Computed values

r²SCAN run on monoclinic SrAgSbS3 (space group P21/m) finished: rate of change of the band gap with pressure = 115 meV/GPa, calculated bandgap volume deformation potential α_V = -3.72 eV, calculated dE_g^dir/d ln V = -4.35 eV, bulk modulus = 32.5 GPa
HSE06 run on trigonal TiVAt6 (space group P-31m) finished: calculated band-gap energy = 1.20 eV
r²SCAN run on tetragonal Sc2MgNi (space group P4/mmm) finished: shear modulus = 32.2 GPa, Young modulus = 83.0 GPa, Poisson's ratio = 0.29, density ρ = 3.65 g/cm3, bulk modulus = 62.9 GPa, universal anisotropy index A^U = 1.8
r2SCAN+rVV10 run on monoclinic PS2 (space group C2) finished: average Bader volume of P = 18.4 Å^3, average Bader volume of S = 25.3 Å^3